First-principles data

ZnHg₃Se₄ (space group Cm) was studied in DFT (PBEsol), where its ΔEf equals -0.3 eV/atom.

Within r²SCAN+D3(BJ), Ag₂RuBr₆ (space group R-3) is found to have a ΔEf of -0.6 eV/atom.